First-principles data

formula, space group, functional, remark, formation energy referenced to the Cm phases of Ge2Bi2Te5 and Ge2Sb2Te5 [meV per atom]
BiGe2SbTe5, Cm, r2SCAN, doubtful: it includes the strain energy of another functional's geometry, 1.827